Calculated properties

| crystal | system | method | remark | defect formation energy at the boundary minus that of the same defect in bulk TiSi₂ [eV] |
|---|---|---|---|---|
| diffusion of the pair of substitutional Mo and a vacancy on Ti sites along the (011) twin boundary in C54 TiSi2 | axis convention a < b < c (shortest to longest) | PBEsol | not checked against measurements | -0.30 |